Task: estimate the DFT (r2SCAN) result for Zr4V3Mn5 in Amm2.
Answer: mean Bader basin volume (Zr) 16.1 Å³, mean Bader basin volume (V) 15.4 Å³ and mean Bader basin volume (Mn) 17.5 Å³

Task: estimate the DFT (r2SCAN) result for Zr4TiBi in C2/c.
Answer: states at Fermi level with spin-orbit coupling 1.01 per eV per atom

Task: estimate the DFT (r2SCAN) result for CaYAgAu in F-43m.
Answer: reflectance (450 nm) 35 %, reflectance (550 nm) 31 %, reflectance (633 nm) 57 % and reflectance (650 nm) 62 %

Task: estimate the hybrid DFT (HSE06) result for Na7O2I3 in Cmmm.
Answer: calculated band gap 3.4 eV

Q: What does DFT (r2SCAN) give for Cu2Au4Ga in I4/mmm?
A: The reflectance (450 nm) is 54 %, the reflectance (550 nm) is 65 %, the reflectance (633 nm) is 69 % and the reflectance (650 nm) is 71 %.

Q: What does hybrid DFT (HSE06) give for C2H7GdO8S in P-1?
A: The calculated least direct gap is 6.80 eV.

Q: What does r²SCAN+rVV10 give for K3LiPu2S6 in C2/m?
A: The mean Bader charge (K) is 0.80 e, the mean Bader charge (Li) is 0.92 e, the mean Bader charge (Pu) is 1.98 e and the mean Bader charge (S) is -1.21 e.

Task: estimate the DFT (r2SCAN) result for HfTiPdCu in P4mm.
Answer: nearest neighbours (Pd–Cu) 2.68 Å, nearest neighbours (Ti–Pd) 2.68 Å and nearest neighbours (Hf–Cu) 2.74 Å